Computed values

r2SCAN meta-GGA gives Sr2Al (space group C2/m) an electrons per atom (filled shells, Al 3p) of 3.1 and a band centre from the Fermi level (filled shells, Al 3p) of -1.51 eV.
r2SCAN+rVV10 predicts that La3IrS2 (space group I4/mmm) has a field gradient Vzz (Ir) of 39.6 ×10²¹ V/m², a field gradient's asymmetry (Ir) of 0.00, a quadrupole coupling size (Ir) of 782 MHz and a highest NQR line (Ir) of 391 MHz.
r2SCAN+SOC predicts that TiNiRhPd (space group Pmmm) has a magnetic anisotropy constant of 0.16 MJ/m³ and a magnetic anisotropy energy of 0.054 meV per magnetic atom.
r2SCAN with HSE06 band edges predicts that a substitutional N impurity at the O site in Y4Hf3O12 (space group P-1) (Wyckoff position 2i (0.48, 0.12, 0.41), at the chemical potential limit that most favours the defect) has a formation energy with Fermi level in mid gap of 1.27 eV.
r2SCAN+SOC predicts that ScMnFe2C (space group P4/mmm) has a magnetic anisotropy constant of -0.084 MJ/m³ and a magnetic anisotropy energy of -0.011 meV per magnetic atom.
r2SCAN+rVV10 gives NpNBr (space group P4/nmm) a cohesive energy of 5.57 eV/atom, a states at Fermi level of 0.15 per eV per atom, an unenhanced Sommerfeld coefficient of 1.08 mJ/(mol K²) and a density of 9.14 g/cm³.
r2SCAN+SOC predicts that conduction-band electrons in barium thiosilicate (space group Pnma) has a Seebeck coefficient at 300 K (doping 1e+21 per cm³) of -33 μV/K.
r2SCAN meta-GGA gives WNiIr2 (space group Pmmm) a field gradient Vzz (Ir) of 5.14 ×10²¹ V/m², a field gradient's asymmetry (Ir) of 0.34, a quadrupole coupling size (Ir) of 101 MHz and a highest NQR line (Ir) of 51.7 MHz.
r2SCAN+rVV10 gives Pu2N2F7 (space group Cmmm) a magnetisation of 0.54 T.
r2SCAN+SOC predicts that Ti6MnSe2 (space group P-62m) has a magnetic anisotropy constant of -0.093 MJ/m³ and a magnetic anisotropy energy of -0.082 meV per magnetic atom.
r2SCAN+SOC gives Sc2MoCr (space group P4mm) a magnetic anisotropy constant of 0.14 MJ/m³ and a magnetic anisotropy energy of 0.066 meV per magnetic atom.
r2SCAN+SOC predicts that stannite copper manganese tin selenide has an orbital moments (spins along [0 0.05 1], Mn) of 0.013 μB and an orbital moments (spins along a, Mn) of 0.011 μB.
r2SCAN+rVV10 gives Ba3Pt2Sb4 (space group C2/m) a field gradient Vzz (Pt) of 21.8 ×10²¹ V/m² and a field gradient's asymmetry (Pt) of 0.81.
r2SCAN shifted to the HSE06 gap predicts that NaSO2 (space group P2/c) has a Abbe number of 11.
HSE06+SOC gives p-type transport in FeRuTe4 (space group P2/m) a Seebeck coefficient at 600 K (doping 1e+18 per cm³) of 510 μV/K, a Seebeck coefficient at 600 K (doping 1e+19 per cm³) of 314 μV/K, a Seebeck coefficient at 600 K (doping 1e+20 per cm³) of 139 μV/K and a Seebeck coefficient at 600 K (doping 1e+21 per cm³) of 42 μV/K.
r2SCAN with HSE06 band edges predicts that Ga on the S site in chalcopyrite silver gallium sulfide (at the allowed chemical potentials that minimize its formation energy) (remark: further charges may be stable) has a formation energy with Fermi level at valence band top (charge +3) of 0.94 eV and a formation energy with Fermi level at valence band top (charge +2) of 1.28 eV.